DFT results

r2SCAN+U gives LiVO(PO4) (P-1) a cell volume per atom of 10.6 Å^3/atom. r²SCAN predicts that Ni1 Sc1 Se3 Sr1 (Cmcm) has a cell volume per atom of 22.5 Å^3/atom.